Calculated properties

The etch step (*N)2(*NH)SiF + HF(g) + NH3(g) → (*N)2SiF2···*NH2 + NH3(g) (HF adding across the Si-N back bond (to *NH), with NH3 as the proton's relay) on β-Si₃N₄(0001) with a mixed termination of 6.0 NH and 6.0 F per nm² (1.50 nm² cell) was studied in rev-vdW-DF2//r2SCAN+rVV10 (remark: not checked against measurements), where its combined adsorption energy E_ads of both molecules in the pre-reaction complex (negative if favourable) equals -1.18 eV, its ΔE_rxn with reactants and products at infinite separation equals 0.23 eV, its relative energy of the adsorbed product state (separated reactants = 0) equals -0.22 eV and its energy required to desorb the volatile reaction product equals 0.45 eV.
Within ωB97M-V//r2SCAN+rVV10 with a CCSD(T) cluster correction, the etch step (*O)2Si(OH)2 + H2O(g) + H2O(g) → (*O)Si(OH)3 + *OH + H2O(g) (H2O breaking the Si-O back bond, with a second H2O as the proton's relay; once the site has reacted with 1 H2O) on α-cristobalite SiO2(101) with 4.9 single silanols per nm² (1.63 nm² cell) (remark: not checked against measurements) is found to have a combined adsorption energy of the two reactant molecules before reaction (negative = exothermic) of -1.26 eV, a ΔE (separated reactants → separated products) of -0.09 eV, a reaction energy with products still adsorbed, relative to the separated reactants of -0.68 eV and a reaction energy of the product desorption step of 0.59 eV.
The etch step (*Ge)3GeCl + H2O(g) + H2O(g) → (*Ge)3Ge(OH) + HCl(g) + H2O(g) (H2O replacing Cl, with a second H2O as the proton's relay) on (111)-oriented germanium in which every top surface atom carries one Cl atom (1.25 nm² cell) was studied in r2SCAN+rVV10 (remark: not checked against measurements), where its combined adsorption energy E_ads of both molecules in the pre-reaction complex (negative if favourable) equals -0.50 eV, its ΔE_rxn with reactants and products at infinite separation equals 0.52 eV, its relative energy of the adsorbed product state (separated reactants = 0) equals -0.18 eV and its ΔE_des for removal of both gas-phase products equals 0.70 eV.
Within HSE06-D3(BJ)//r2SCAN+rVV10, the etch step (*Si)3SiH + HF(g) + HF(g) → (*Si)3SiF + HF(g) + H2(g) (HF replacing H, with a second HF as the proton's relay) on Si(111) with a full layer of H, one on each top Si atom (1.15 nm² cell) (remark: not checked against measurements) is found to have a combined adsorption energy of the two reactant molecules before reaction (negative = exothermic) of -0.46 eV, a ΔE (separated reactants → separated products) of -0.84 eV, a reaction energy with products still adsorbed, relative to the separated reactants of -1.17 eV and an energy to desorb both gaseous products of 0.33 eV.
Within rev-vdW-DF2//r2SCAN+rVV10, the etch step *TiF2 + *O + HF(g) + H2O(g) → *TiF2-F + *O-H + H2O(g) (HF splitting its H-F bond over TiF2 and O, with H2O as the proton's relay) on fluorinated anatase TiO2(101), with 5.2 terminal F and 5.2 bridging F per nm² (1.16 nm² cell) (remark: not checked against measurements) is found to have a combined adsorption energy of the two reactant molecules before reaction (negative = exothermic) of -0.75 eV and a ΔE (separated reactants → separated products) of 0.64 eV.
Within rev-vdW-DF2//r2SCAN+rVV10, the etch step (*Ge)2GeF2 + HF(g) + H2O(g) → (*Ge)GeF3 + *GeH + H2O(g) (HF breaking the Ge-Ge back bond, with H2O as the proton's relay; once the site has reacted with 1 HF) on Si₀.₅Ge₀.₅(100)-(2×1) with one H per dimer atom (1.22 nm² cell) (remark: not checked against measurements; one random arrangement of the alloy) is found to have a combined adsorption energy of the two reactant molecules before reaction (negative = exothermic) of -0.92 eV, a ΔE (separated reactants → separated products) of 0.02 eV, a reaction energy with products still adsorbed, relative to the separated reactants of -0.33 eV and a reaction energy of the product desorption step of 0.35 eV.
The etch step *Hf + *NH2 + HCl(g) + H2O(g) → *Hf-Cl + H2O(g) + NH3(g) (HCl turning NH2 into NH3, with H2O as the proton's relay) on aminated monoclinic HfO₂ (001), bearing 3.8 bridging NH₂ per nm² and 3.8 bridging OH per nm² (1.06 nm² cell) was studied in r2SCAN+rVV10 (remark: not checked against measurements; the surface is metastable, as it has a lower form), where its combined adsorption energy of the two reactant molecules before reaction (negative = exothermic) equals -1.20 eV, its ΔE (separated reactants → separated products) equals -0.20 eV, its E_rxn at the best site found, isolated reactants to isolated products equals -0.58 eV and its reaction energy with products still adsorbed, relative to the separated reactants equals -1.85 eV.
The etch step *InF2 + *O + HF(g) + HF(g) → *InF2-F + *O-H + HF(g) (HF splitting its H-F bond over InF2 and O, with a second HF as the proton's relay) on fluorinated bixbyite In2O3(111), with 3.4 bridging F per nm² (1.78 nm² cell) was studied in r2SCAN+rVV10 (remark: not checked against measurements), where its combined adsorption energy E_ads of both molecules in the pre-reaction complex (negative if favourable) equals -1.80 eV, its ΔE_rxn with reactants and products at infinite separation equals -1.12 eV, its relative energy of the adsorbed product state (separated reactants = 0) equals -1.84 eV and its energy required to desorb the volatile reaction product equals 0.72 eV.
Within r2SCAN+rVV10, the reaction N-AlMe2* + NH3 + NH3 → N-AlMe(NH2)* + CH4 + NH3 (co-reactant's ligand exchange; following N-H* + AlMe3 → N-AlMe2* + CH4; the grafted Al is bonded to one N and one NH2 of the surface) on AlN(101̄0) surface with every top-layer Al capped by one NH₂ and every top-layer N capped by one H (0.93 nm² cell) (remark: not checked against measurements) is found to have a ΔE_coads, both molecules before reaction, negative means bound of -0.80 eV, an energy of the separated products relative to the separated reactants of -0.62 eV, an energy of the separated products relative to the separated reactants, at the best site found of -1.16 eV, an energy change from separated reactants to products still adsorbed on the surface of -1.35 eV and a ΔE_des for release of both gas-phase products of 0.73 eV.
The etch step (*NH)2(*O)SiF + HF(g) + H2O(g) → (*NH)(*O)SiF2 + *NH2 + H2O(g) (HF breaking the Si-N back bond, with H2O as the proton's relay) on amorphous Si₂N₂O with NH₂, OH and NH surface densities of 1.7, 3.4 and 3.4 nm⁻², respectively (at the Si that starts bonded to F at 1.59, O at 1.64, N at 1.69 and N at 1.71 Å, whose 1.71 Å bond breaks, 1.18 nm² cell) was studied in r2SCAN+rVV10 (remark: not checked against measurements; one patch of a glass that a learned potential made; one site of one small amorphous model; the surface is metastable, as it has a lower form), where its combined adsorption energy E_ads of both molecules in the pre-reaction complex (negative if favourable) equals -1.25 eV.